HSE run on Ta2Al in I41/amd, W substituting for Ta (next to 6 Al and 6 Ta), 1 in 16 finished: density of states within about 0.4 eV of the Fermi level = 0.370 states/eV per atom
r²SCAN run on Co2AlSi2 in P-3m1, As substituting for Co, 8.33% As finished: density of states within about 0.4 eV of the Fermi level = 0.259 states/eV per atom
r²SCAN run on CdZn3O4 in Pm, monoclinic, V(Cd)^{0} (site 1 of 2), 32-atom cell (remark: doubtful: the moment doesn't fit the electron count, so bands are partly filled on this k-mesh) finished: net spin moment of the cell = 1.749 μB, largest spin moment on one atom = 0.433 μB
TASK run on SnPt3S8 in P-3m1 finished: mean electron mass = 0.50 electron masses
r2SCAN+SOC run on Nb2ZnAl3 in P63/mmc, (10-10) surface, 4.4 Å film finished: surface energy = 2.0 J/m²
SG4 run on TaPt8 in I4/mmm, tetragonal finished: theoretical band gap = 0.0 eV
GGA-PBEsol run on Chevrel-phase Mo3Te4, Ta(Mo), 1 in 12 finished: substitution energy = 0.1 eV
r²SCAN run on CaPd2GeSi in I4mm, tetragonal, Sn(Si), 1 in 5 finished: lattice constant a = 4.307 Å, lattice constant c = 10.04 Å, mean distance from the doped site to its 5 nearest neighbours = 2.660 Å, change in volume per atom = 3.424 %
HSE06+D3(BJ) run on Sb2SnSe5 in P1, triclinic, Se(Sb)^{0} (site 1 of 2), 32-atom cell finished: theoretical widest gap near the Fermi level = 1.415 eV, theoretical gap between filled and empty levels = 0.000 eV
GGA-PBEsol run on VMn5Ga4 in P4/mmm, tetragonal, (110) slab, 8.0 Å film (remark: doubtful) finished: mean distance to the nearest neighbour = 2.486 Å, distance between the film's outermost nuclei = 6.764 Å, shortest distance between two atoms = 2.402 Å
r2SCAN50 run on ScZn2BiO6 in R3, rhombohedral, V(Sc)^{0}, 40-atom cell (remark: doubtful) finished: theoretical widest gap near the Fermi level = 3.976 eV
r²SCAN run on Hf2CSe in R3m, rhombohedral, (11-20) slab, 10.1 Å film finished: theoretical band gap = 0.0 eV
EV93 run on Hf2MnRh in Fm-3m, cubic, (110) slab, 6.7 Å film finished: net moment = 0.4 μB per atom
PET-MAD-S 1.6 (machine-learned potential) run on TaMoS2Se2 in Pmc21, orthorhombic, ultrathin sheet, 1 layer (remark: doubtful: it includes the strain energy of another functional's geometry) finished: energy of formation = -1.0 eV per atom
GGA-PBEsol run on W3Mo in C2/m, monoclinic, V(W)^{0} (site 3 of 3), 32-atom cell, Mo-rich (remark: doubtful) finished: defect formation energy = 3.3 eV
SOGGA run on Ca2Mg3Au2Ga in Cm, monoclinic, (010) slab, 6.5 Å film finished: density of states within about 0.2 eV of the Fermi level = 0.526 states/eV per atom